DFT results

* Mg2Ta2O5 in P-1: r²SCAN cell volume per atom 11 Å³/atom